DFT results

1. the reaction acac* + HI* → Hacac* + I* on Ru(0001), Hacac: acetylacetone (enol), acac: acetylacetonate: RPBE//rev-vdW-DF2 (remark: not checked against measurements) surface reaction energy ΔE, each adsorbate in its own cell -1.76 eV
2. MoO(OH)Br<sub>2</sub>* + H* -> MoOBr<sub>2</sub>* + H<sub>2</sub>O* on Mo (110): optB88-vdW//rev-vdW-DF2 (remark: this method puts whole depositions too far uphill) surface reaction energy ΔE, each adsorbate in its own cell 1.45 eV